DFT results

## α-AlF3(01-12) at its fivefold site, ligand transfer F* + SiHCl(CH3)2 → Cl* + SiHF(CH3)2, which hands Cl to a top Al atom (originally bonded to 5 F), 1.92 nm² cell
ωB97M-V//r2SCAN+rVV10 results
remark: r2SCAN+rVV10 missed its lab check on barriers; the ligand ends on another atom
overall barrier (largest rise from any state to a later one, desorption included): 1.03 eV

## SiH4 adsorbed on hydroxylated tetragonal SrTiO3(001), SrO-ended, with 3.3 OH that bridge two Sr and 3.3 lattice OH per nm², coverage 0.83 per nm², intact
HSE06-D3//r2SCAN+rVV10 results
remark: not checked against measurements; the real surface's reconstruction is left out; the surface is metastable, as it has a lower form
adsorption energy (negative if bound): -1.40 eV

## diamond cubic Si (Fd$\bar{3}$m, #227), arsenic on a lattice site
DD-RSH-CAM results
remark: a less sure level; may be too deep; this method missed its lab check
transition level above valence band (+1/0): 1.04 eV
transition level below conduction band (+1/0): 0.05 eV
experiment: Si (Fd-3m): defect level below the conduction band = 0.05 eV (for As, donor, substitutional), defect level below the conduction band = 0.05 eV (for As, 298 K, donor)

## polar orthorhombic (Pca21) Hf0.5Zr0.5O2 with Gd on 6.25% of the cation sites and compensating vacancies on 1.56% of the O sites, (001) film at -2% biaxial strain, one quasi-random Hf15Zr15Gd2O63 cell
DFT (r2SCAN) results
remark: not checked against measurements
lattice constant a: 5.178 Å
lattice constant b: 4.969 Å
lattice constant c: 5.178 Å

## Si-terminated fluorite NiSi2(111) / about 10 Å of melt-quenched TaN / Si-terminated fluorite NiSi2(111) junction, mean of 3 small samples, listed from the bottom up, close-packed rows parallel, the two leads twinned
DFT (r2SCAN) results
remark: this method missed its lab check; a learned potential made the glass
rigid work of separation (at the weakest rigid cut): 2.63 J/m²
relaxed work of separation (at the weakest rigid cut): 2.35 J/m²

## bare β-Si3N4(0001), reaction InMe3 → InMe2* + Me* (dissociative adsorption), A$_{cell}$ = 1.50 nm²
r2SCAN+rVV10 results
highest occupied level of the slab (before the step, relative to vacuum): -6.21 eV
lowest unoccupied level of the slab (before the step, relative to vacuum): -3.34 eV

## the reaction CC(O)CO* → CCO* + CO* on Mo(111)
harmonic transition-state theory on RPBE//rev-vdW-DF2 results
log10 of the forward rate constant in s⁻¹ (200 °C): 8.4
log10 of the forward rate constant in s⁻¹ (300 °C): 9.3
log10 of the forward rate constant in s⁻¹ (400 °C): 9.9
log10 of the backward rate constant in s⁻¹ (300 °C, per site at unit coverages): -0.3

## reduced-density amorphous InGaZnO$_4$ (ρ = 4.75 g cm⁻³), O atom (bonded to 3 Ga; 3.39 Å from the defect) at an O vacancy (charge 0; the missing O was bonded to 1 In, 1 Ga and 1 Zn; nearest metals In at 1.5 Å, Zn at 1.7 Å, Ga at 2.7 Å, Zn at 2.9 Å and Zn at 3.5 Å)
DFT (r2SCAN) results
remark: not checked against measurements; a learned potential made the glass; includes a lasting rearrangement of the glass; with the core hole its sign may differ
initial-state O 1s binding-energy shift (relative to its element's mean in the defect-free film): 0.06 eV
initial-state O 1s binding-energy shift (relative to the same atom without the defect): -0.45 eV

## Si2N2O (Cmc21), O on N's site next to a vacancy of N, charge +1, spin 1/2, about C1 symmetry, nucleus: N with 3 Si at 1.71 to 1.74 Å, 4.7 Å from the atom with the most spin
hybrid DFT (HSE06) results
remark: this charge is never the stable one
isotropic ¹⁴N hyperfine coupling a: 13.6 MHz
axial ¹⁴N hyperfine coupling b (A∥ = a + 2b): 3.12 MHz
quadrupole coupling eQVzz/h of ¹⁴N: -1.94 MHz
field-gradient asymmetry η: 0.18
net spin on the atom (in its Voronoi cell): 0.058 electrons
net s spin on the atom (in its PAW sphere): 0.005 electrons

## reaction C2H6* → 2 CH3* on Si-terminated C54-TiSi2(111)
rev-vdW-DF2 results
remark: not checked against measurements
reaction energy (each species adsorbed separately): 0.07 eV

## CH$_2$* + O* -> CH* + OH* on Ru (10$\bar{1}$5)
harmonic transition-state theory on optB88-vdW//rev-vdW-DF2 results
remark: the same calculation in rev-vdW-DF2 missed its lab check on barriers
log10 of the forward rate constant in s⁻¹ (200 °C, per site at unit coverages): 0.1
log10 of the forward rate constant in s⁻¹ (300 °C, per site at unit coverages): 2.4
log10 of the forward rate constant in s⁻¹ (400 °C, per site at unit coverages): 4.0
log10 of the backward rate constant in s⁻¹ (300 °C, per site at unit coverages): 0.7

## SiO$_2$ on Si$_{0.5}$Ge$_{0.5}$(001) strained to the silicon lattice, Si dangling bond (backed by two Si and one Ge, a centre of the Pb family) near the interface, 0.9 Å into the Si0.5Ge0.5 from interface 1, total charge 0, reaction: Si• + H2 → Si-H + H
LC-ωPBE results
remark: one path at one site in one model; the released atom ends up bonded, not free; the reactants have a lower arrangement; the same calculation in HSE06 missed its lab check
energy of the initial state relative to the neutral dangling bond alone and H2 in the gas: 0.12 eV